DFT results

Within HSE, a defect pair of substitutional N on the O site and substitutional Na on the Mg site in periclase (MgO) (in its lowest form at each charge) (remark: the supercell may bias an open shell's anisotropy; not checked against measurements) is found to have a transition level above the valence band top at a hydrostatic volume change of -1.5% (0/-1) of 1.618 eV, a transition level above the valence band top at a hydrostatic volume change of +1.5% (0/-1) of 1.610 eV, a transition level above the valence band top at -2% biaxial strain in the (001) plane in the most favourable orientation (0/-1) of 1.577 eV, a transition level above the valence band top at +2% biaxial strain in the (001) plane in the most favourable orientation (0/-1) of 1.583 eV, a transition level above the valence band top at -1% strain under uniaxial stress along [110] in the most favourable orientation (0/-1) of 1.611 eV and a transition level above the valence band top at +1% strain under uniaxial stress along [110] in the most favourable orientation (0/-1) of 1.603 eV.

P on Si's site next to Y on Hf's site in HfSiO4 (space group I41/amd) (in its lowest form at each charge) was studied in HSE (remark: the supercell may bias an open shell's anisotropy; not checked against measurements), where its transition level above the valence band top at a hydrostatic volume change of -1.5% (+1/0) equals 0.020 eV, its transition level above the valence band top at a hydrostatic volume change of +1.5% (+1/0) equals 0.055 eV, its transition level above the valence band top at +2% biaxial strain in the (001) plane (+1/0) equals 0.103 eV, its transition level above the valence band top at -1% strain under uniaxial stress along [100] in the most favourable orientation (+1/0) equals 0.029 eV and its transition level above the valence band top at +1% strain under uniaxial stress along [100] in the most favourable orientation (+1/0) equals 0.069 eV.

A defect pair of substitutional Ag on the Zn site and substitutional S on the O site in wurtzite ZnO (in its lowest form at each charge) was studied in HSE (remark: its two charges lie on unlike sites or axes; not checked against measurements), where its transition level above the valence band top at a hydrostatic volume change of -1.5% (+3/0) equals 0.721 eV, its transition level above the valence band top at a hydrostatic volume change of +1.5% (+3/0) equals 0.825 eV, its transition level above the valence band top at -2% biaxial strain in the (001) plane (+3/0) equals 0.707 eV, its transition level above the valence band top at +2% biaxial strain in the (001) plane (+3/0) equals 0.865 eV, its transition level above the valence band top at -1% strain under uniaxial stress along [100] in the most favourable orientation (+3/0) equals 0.752 eV and its transition level above the valence band top at +1% strain under uniaxial stress along [100] in the most favourable orientation (+3/0) equals 0.775 eV.

Within HSE, a defect pair of S at a substitutional site and Se at a substitutional site in c-Si (in its lowest form at each charge) is found to have a transition level above the valence band top at a hydrostatic volume change of -1.5% (+1/0) of 1.003 eV, a transition level above the valence band top at a hydrostatic volume change of +1.5% (+1/0) of 1.037 eV, a transition level above the valence band top at -2% biaxial strain in the (001) plane in the most favourable orientation (+1/0) of 0.849 eV, a transition level above the valence band top at -1% strain under uniaxial stress along [110] in the most favourable orientation (+1/0) of 0.949 eV and a transition level above the valence band top at +1% strain under uniaxial stress along [110] in the most favourable orientation (+1/0) of 1.008 eV.

Cd on Sn's site in rutile SnO2 (space group P42/mnm) (in its lowest form at each charge) was studied in HSE (remark: the supercell may bias an open shell's anisotropy; not checked against measurements), where its transition level above the valence band top at a hydrostatic volume change of -1.5% (0/-1) equals 0.994 eV, its transition level above the valence band top at a hydrostatic volume change of +1.5% (0/-1) equals 0.864 eV, its transition level above the valence band top at -2% biaxial strain in the (001) plane (0/-1) equals 0.992 eV, its transition level above the valence band top at +2% biaxial strain in the (001) plane (0/-1) equals 0.725 eV, its transition level above the valence band top at -1% strain under uniaxial stress along [100] (0/-1) equals 0.954 eV and its transition level above the valence band top at +1% strain under uniaxial stress along [100] (0/-1) equals 0.921 eV.

Within HSE, a defect pair of substitutional Fe on the Ga site and interstitial N in wurtzite GaN (space group No. 186) (in its lowest form at each charge) (remark: not checked against measurements) is found to have a transition level above the valence band top at a hydrostatic volume change of -1.5% (+1/0) of 1.564 eV, a transition level above the valence band top at a hydrostatic volume change of +1.5% (+1/0) of 1.613 eV, a transition level above the valence band top at -2% biaxial strain in the (001) plane (+1/0) of 1.155 eV, a transition level above the valence band top at +2% biaxial strain in the (001) plane (+1/0) of 1.863 eV, a transition level above the valence band top at -1% strain under uniaxial stress along [100] in the most favourable orientation (+1/0) of 1.505 eV and a transition level above the valence band top at +1% strain under uniaxial stress along [100] in the most favourable orientation (+1/0) of 1.637 eV.

P on C's site next to vanadium (V, which isn't a vacancy) on Si's site in 4H-SiC (space group P63mc) (in its lowest form at each charge) was studied in HSE (remark: not checked against measurements), where its transition level above the valence band top at a hydrostatic volume change of -1.5% (+2/+1) equals 0.721 eV, its transition level above the valence band top at a hydrostatic volume change of +1.5% (+2/+1) equals 0.644 eV, its transition level above the valence band top at -2% biaxial strain in the (001) plane (+2/+1) equals 0.661 eV, its transition level above the valence band top at +2% biaxial strain in the (001) plane (+2/+1) equals 0.526 eV, its transition level above the valence band top at -1% strain under uniaxial stress along [100] in the most favourable orientation (+2/+1) equals 0.625 eV and its transition level above the valence band top at +1% strain under uniaxial stress along [100] in the most favourable orientation (+2/+1) equals 0.633 eV.

A defect pair of substitutional Ga on the Zr site and substitutional Ta on the Zr site in monoclinic ZrO2 (space group No. 14) (in its lowest form at each charge) was studied in HSE (remark: the supercell may bias an open shell's anisotropy; its two charges lie on unlike sites or axes; not checked against measurements), where its transition level above the valence band top at a hydrostatic volume change of -1.5% (0/-1) equals 4.896 eV, its transition level above the valence band top at a hydrostatic volume change of +1.5% (0/-1) equals 4.831 eV, its transition level above the valence band top at -2% biaxial strain in the (001) plane (0/-1) equals 5.000 eV, its transition level above the valence band top at +2% biaxial strain in the (001) plane (0/-1) equals 4.780 eV, its transition level above the valence band top at -1% strain under uniaxial stress along [100] (0/-1) equals 4.907 eV and its transition level above the valence band top at +1% strain under uniaxial stress along [100] (0/-1) equals 4.801 eV.

Within HSE, Al on Si's site next to S on O's site in α-quartz SiO2 (space group P3221) (in its lowest form at each charge) (remark: the supercell may bias an open shell's anisotropy; not checked against measurements) is found to have a transition level above the valence band top at a hydrostatic volume change of -1.5% (+1/0) of 1.759 eV, a transition level above the valence band top at a hydrostatic volume change of +1.5% (+1/0) of 1.600 eV, a transition level above the valence band top at -2% biaxial strain in the (001) plane (+1/0) of 1.957 eV, a transition level above the valence band top at +2% biaxial strain in the (001) plane (+1/0) of 1.354 eV, a transition level above the valence band top at -1% strain under uniaxial stress along [100] in the most favourable orientation (+1/0) of 1.778 eV and a transition level above the valence band top at +1% strain under uniaxial stress along [100] in the most favourable orientation (+1/0) of 1.670 eV.

A defect pair of substitutional N on the O site and substitutional N on the O site in C-type Sc2O3 (in its lowest form at each charge) was studied in HSE (remark: the supercell may bias an open shell's anisotropy; not checked against measurements), where its transition level above the valence band top at a hydrostatic volume change of -1.5% (+2/+1) equals 2.692 eV, its transition level above the valence band top at a hydrostatic volume change of +1.5% (+2/+1) equals 2.813 eV, its transition level above the valence band top at -2% biaxial strain in the (001) plane in the most favourable orientation (+2/+1) equals 2.507 eV, its transition level above the valence band top at +2% biaxial strain in the (001) plane in the most favourable orientation (+2/+1) equals 2.720 eV, its transition level above the valence band top at -1% strain under uniaxial stress along [110] in the most favourable orientation (+2/+1) equals 2.706 eV and its transition level above the valence band top at +1% strain under uniaxial stress along [110] in the most favourable orientation (+2/+1) equals 2.745 eV.

Within HSE, substitutional Cr on the B site in cubic BAs (in its lowest form at each charge) (remark: not checked against measurements) is found to have a transition level above the valence band top at a hydrostatic volume change of -1.5% (+1/0) of 0.298 eV, a transition level above the valence band top at a hydrostatic volume change of +1.5% (+1/0) of 0.295 eV, a transition level above the valence band top at -2% biaxial strain in the (001) plane in the most favourable orientation (+1/0) of 0.081 eV, a transition level above the valence band top at -1% strain under uniaxial stress along [110] in the most favourable orientation (+1/0) of 0.185 eV and a transition level above the valence band top at +1% strain under uniaxial stress along [110] in the most favourable orientation (+1/0) of 0.156 eV.

Within HSE, a defect pair of substitutional Mg on the Hf site and substitutional Y on the Hf site in o-HfO2 (space group No. 29) (in its lowest form at each charge) (remark: the supercell may bias an open shell's anisotropy; not checked against measurements) is found to have a transition level above the valence band top at a hydrostatic volume change of -1.5% (0/-1) of 0.932 eV, a transition level above the valence band top at a hydrostatic volume change of +1.5% (0/-1) of 0.942 eV, a transition level above the valence band top at -2% biaxial strain in the (001) plane (0/-1) of 0.925 eV, a transition level above the valence band top at +2% biaxial strain in the (001) plane (0/-1) of 0.923 eV, a transition level above the valence band top at -1% strain under uniaxial stress along [100] (0/-1) of 0.951 eV and a transition level above the valence band top at +1% strain under uniaxial stress along [100] (0/-1) of 0.924 eV.